DFT results

r²SCAN+rVV10 predicts that C8H5LiO4 [P2_1/c, No. 14] has a second-order elastic constant C11 of 38.1 GPa, a second-order elastic constant C12 of 22.0 GPa, a second-order elastic constant C13 of 18.4 GPa, a second-order elastic constant C22 of 97.4 GPa, a second-order elastic constant C23 of 13.8 GPa and a second-order elastic constant C33 of 23.1 GPa. r²SCAN predicts that the Ca-Pd-Ag compound Ca2Pd3Ag [R-3m, No. 166] has a second-order elastic constant C11 of 149 GPa, a second-order elastic constant C12 of 65.6 GPa, a second-order elastic constant C13 of 63.6 GPa, a second-order elastic constant C33 of 159 GPa, a second-order elastic constant C44 of 31.7 GPa and a second-order elastic constant C14 of 9.8 GPa. r²SCAN predicts that rhodium tin antimonide (Rh4SnSb3) [Pm, No. 6] has a second-order elastic constant C44 of 70.0 GPa, a second-order elastic constant C55 of 92.4 GPa, a second-order elastic constant C66 of 94.2 GPa, a second-order elastic constant C15 of 0.5 GPa, a second-order elastic constant C25 of 0.3 GPa and a second-order elastic constant C35 of -0.6 GPa. r²SCAN+rVV10 predicts that C2H9N4O4P [Cc, No. 9] has a second-order elastic constant C46 of 0.5 GPa. r²SCAN predicts that the Ir-Pd-In compound Ir4PdIn5 [P4/mmm, No. 123] has a second-order elastic constant C11 of 283 GPa, a second-order elastic constant C12 of 111 GPa, a second-order elastic constant C13 of 157 GPa, a second-order elastic constant C33 of 222 GPa, a second-order elastic constant C44 of 79.6 GPa and a second-order elastic constant C66 of 72.0 GPa. r²SCAN+rVV10 predicts that C26H32N2 [P-1, No. 2] has a second-order elastic constant C44 of 6.3 GPa, a second-order elastic constant C55 of 2.2 GPa, a second-order elastic constant C66 of 14.4 GPa, a second-order elastic constant C14 of -0.5 GPa, a second-order elastic constant C15 of 1.3 GPa and a second-order elastic constant C16 of -5.5 GPa. r²SCAN+U predicts that calcium titanium tantalum oxide (Ca2TiTaO6) [C2/m, No. 12] has a second-order elastic constant C44 of 74.5 GPa, a second-order elastic constant C55 of 112 GPa, a second-order elastic constant C66 of 60.3 GPa, a second-order elastic constant C15 of 20.7 GPa, a second-order elastic constant C25 of -27.2 GPa and a second-order elastic constant C35 of -9.3 GPa. r²SCAN gives lanthanum gallium silicide (La3Ga4Si6) [P-3m1, No. 164] a second-order elastic constant C11 of 102 GPa, a second-order elastic constant C12 of 69.2 GPa, a second-order elastic constant C13 of 51.8 GPa, a second-order elastic constant C33 of 124 GPa, a second-order elastic constant C44 of 41.5 GPa and a second-order elastic constant C14 of 12.0 GPa.